Computed values

Crystal  Space group  Method  Remark  E_form [eV atom⁻¹]  expt.
MnS₄Se₂V₂  P3m1  r²SCAN+rVV10  doubtful  -0.88  -
Cu₇Nb  Fm3̄m  DFT-PBEsol  -  0.23  -
CuFe₄V₅  P4/mmm  vdW-DF  doubtful: it includes the strain energy of another functional's geometry  0.02  -
Hf3NbO8  P-4m2  DFT (LDA)  doubtful: it includes the strain energy of another functional's geometry  -3.58  -
Br₂Cl₄CsIrRb  I4̄m2  DFT (LDA)  doubtful: it includes the strain energy of another functional's geometry  -1.38  -
IrNi₆Pt  P4/mmm  SevenNet-l3i5 (machine-learned potential)  -  -0.03  -
Al₂Cu₃RhZr₂  P3m1  DFT-PBEsol  -  -0.50  -
Bi₂MoNi₉  P4/mmm  DFT (LDA)  doubtful: it includes the strain energy of another functional's geometry  0.16  -
Bi₂O₆Zn  C2  MACE-MPA-0 (machine-learned potential)  -  -1.02  -
Ag₃As₂Cs₃  R3̄m  DFT (LDA)  doubtful: it includes the strain energy of another functional's geometry  -0.33  -
C₆Ge₂Si₅Zr₃  P3m1  DFT-HSE06  doubtful: it includes the strain energy of another functional's geometry  0.01  -
C₂SeTeZr₄  P6̄m2  RPA@r²SCAN  -  -1.23  -
CdHg₂SeTe₂  P3m1  DFT-HSE06  doubtful: it includes the strain energy of another functional's geometry  -0.41  -
AgCu₃Pd  C2/c  r²SCAN+rVV10  -  -0.01  -
Al₄AsGa₂P₅  Cm  DFT-r2SCAN  -  -0.65  -
Ag2GaAsSe4  I-4  PET-OMat-S+D3(BJ) (machine-learned potential)  -  -0.14  -
Pb₅Sn₃  P4/mmm  rev-vdW-DF2  -  0.02  -
Sn2AsTeSe3  C2  DFT-r2SCAN  -  -0.20  -
Hg₂Mg₂S₃Se  R3̄m  DFT-PBEsol  -  -0.73  -
As₄BiGaIn₄  R3m  DFT-PBEsol  -  -0.14  -
BaSrTe₄Tl₄  P2/m  rVV10  -  -0.87  -
GeSeTi  P4/nmm  RPA@r²SCAN  doubtful: it includes the strain energy of another functional's geometry  -0.85  -
TiCoGeSi  Pmn21  DFT-r2SCAN  -  -0.35  -
In₃S₆Sc  R3̄  PET-MAD-S 1.6 (machine-learned potential)  -  -1.12  -
Ba₂CaNbSe₆  C2/m  vdW-DF  doubtful: it includes the strain energy of another functional's geometry  -1.56  -
As₂Au₃Lu  C2/m  WC  doubtful: it includes the strain energy of another functional's geometry  -0.27  -
CdO  P6₃mc  RPA@r²SCAN  -  -1.18  CdO (Fm-3m): formation enthalpy = -254.6 kJ/mol, or -1.319 eV/atom (298 K)
As₁₀Te₃  R3̄m  r²SCAN+D3(BJ)  -  0.04  -
CLiSc₂Sn  P4/mmm  DFT-r2SCAN  -  -0.59  -
Au₄CuGa₂Zn  P4/mmm  DFT-r2SCAN  -  -0.10  -
CN₃Nb₂Zr₂  R3̄m  vdW-DF-cx  -  -1.38  -
K₃MoS₄  I4̄3m  MACE-MPA-0 (machine-learned potential)  -  -0.98  -